{"compound": "fluorinated ZnO(10-10) surface of wurtzite, 11.9 F per nm²", "system": "C atom (in C2H6Al; bonded to 3 H and Al) of reacted AlMe2Cl (split into C2H6Al (on F, O and Zn) and Cl (on Zn)), coverage = 0.75/nm2", "method": "PBEsol ΔSCF on r2SCAN+rVV10 geometries", "remark": "not checked against measurements; the surface is metastable, as it has a lower form; other products may be lower", "core-level C 1s binding-energy shift (relative to C bonded to 3 H and Al in gaseous AlMe2Cl) [eV]": -0.98}
{"compound": "β-Si3N4(0001) with 6.0 NH2 and 6.0 NH per nm²", "system": "C atom (in C6H19HfN4; bonded to 3 H and N; one of 2 alike) of the adsorbed product of the step N-Hf(NEtMe)3* + N2H4 → N-Hf(NEtMe)2(NHNH2)* + HNEtMe (earlier: Hf(NEtMe)4 binds at N-H and loses NEtMe as HNEtMe), coverage 0.67 per nm²", "method": "HSE06 ΔSCF on r2SCAN+rVV10 geometries", "remark": "not checked against measurements; the product may have lower forms", "core-level C 1s binding-energy shift (relative to C bonded to 3 H and N in gaseous Hf(NEtMe)4, a mean over 4 such atoms) [eV]": -1.45}